crystal, symmetry, system, functional, result, measured
Li5Cd4SnSb3(111) surface, No. 111, -, r2SCAN, surface energy σ 0.4 J m-2, -
CuAgP4, P21, -, r2SCAN, K0 82 GPa, -
Ba4Pt, Cmmm, -, r2SCAN+rVV10, ωp (E ∥ a) 1.81 eV; b-axis plasma frequency 2.14 eV; c-axis plasma energy ħω_p 2.21 eV; max. eigenvalue of the ωp tensor 2.21 eV, -
KLi2Al3AsP3, No. 44, -, r2SCAN+rVV10, net magnetization 0.0 Bohr magnetons per atom, -
K2Li2SrBi2(0001) surface, No. 166, -, r2SCAN+rVV10, surface energy σ 0.1 J m-2, -
Ca2Te2O7, No. 227, -, r2SCAN, heat of formation -1.9 eV per atom, -
Cr16O25, P-3, -, r2SCAN+U, cell volume per atom 11 A^3/atom, -
NaCa3Mn4Sn4, P4mm, -, r2SCAN, net magnetization 0.0 Bohr magnetons per atom, -
SrBeI4, Pnma, -, HSE06, calculated Eg^dir 4.28 eV; calculated energy gap including spin-orbit interaction 4.21 eV, -
chalcopyrite GaSb0.5As0.5, -, -, HSE06, calculated band gap 1.1 eV, "GaSb0.5As0.5 (alloy, F-43m): band gap = 0.81 eV"
La8Mg2P3S6, No. 166, -, PBEsol, K0 84 GPa, -
Ba2TiNbO6, No. 225, -, r2SCAN+rVV10, net magnetization 0.0 Bohr magnetons per atom, -
Ca2Bi2TiTa2O12, P1, -, "r2SCAN with the gap of HSE06, with independent particles", extinction coefficient κ of the film at a wavelength of 365 nm 0.00; n_film(365 nm) 2.37, -
ordered Hg0.5Zn0.5Te, No. 115, -, HSE06, calculated Eg^dir 0.90 eV, -
NaSrVSiO6, No. 216, "temperature: 300, grain: 20", "Boltzmann equation in PET-MAD, on a structure that the potential relaxed and DFT didn't", "κl,avg (grain size 20 nm, 300 K, MLIP-BTE) 4.28 W/(m·K)", -
La2YTa2NbO12, C2/c, -, HSEsol, heat of formation -3.4 eV per atom, -
Mg7Mn3V3O13, R3, -, r2SCAN, K0 171 GPa, -
Zn2SiSe4, I-4, (001) surface, r2SCAN+rVV10, surface energy σ 0.6 J m-2, -
Li4Au2InSn, No. 115, -, r2SCAN, net magnetization 0.0 Bohr magnetons per atom, -
Ag2Hg5GeS8, No. 119, "start: r²SCAN, carriers: electrons", "G₀W₀@r2SCAN, with spin-orbit coupling where it matters, averaged at 300 K, over all directions", mean G₀W₀ electron effective mass 0.14 m0, -
Li5Sc4NbRh4CdSn5, I-4, -, "r2SCANh, of the electrons alone, at long wavelengths", birefringence 0.002; refractive index (RI) 4.675, -
NF3(121) surface, No. 62, -, r2SCAN+rVV10, surface energy σ 0.1 J m-2, -
CdHfN2, No. 122, -, HSE06, calculated Eg^dir 3.37 eV, -
Tl5SrTiNbSe8, No. 7, -, r2SCAN+rVV10, net magnetization 0.0 Bohr magnetons per atom, -